GGA-PBEsol gives BaSrZnB₂O₆ [Cm, no. 8] a bulk modulus K of 91 GPa.
MACE-MPA-0 (machine-learned potential) predicts that Ta2NbWRu2 [Cmmm] has a bulk modulus K of 248 GPa.
GFN1-xTB (tight binding) gives In8NP7 [P-4m2] a bulk modulus K of 67 GPa.
BEEF-vdW gives Ca2AgAs [Fm-3m] a bulk modulus K of 40 GPa.
HSE06 hybrid DFT predicts that RuPdZn₂ [Fm3̄m, no. 225] has a bulk modulus K of 174 GPa.
HSE06 hybrid DFT predicts that TaNb₂W₃ [Amm2, no. 38] has a bulk modulus K of 251 GPa.
GGA-PBEsol predicts that K₄BaSnSe₂Te₂ [Pm, no. 6] has a bulk modulus K of 11 GPa.
GGA-PBEsol gives Sr₂Si₃Al [P6̄m2, no. 187] a bulk modulus K of 54 GPa.